Calculated properties

monoclinic InGa3O6 in Cm, #8 (-0.8% biaxial strain in the (100) plane) was studied in CHGNet 0.3.0 (machine-learned potential), where its volume equals 12.1 Å³/atom.
tetragonal Hf2ZrTiO8 in P-42m, #111 (+1.5% uniaxial strain along [100]) was studied in DFT (LDA) (remark: doubtful), where its electron effective mass equals 2.09 m_e.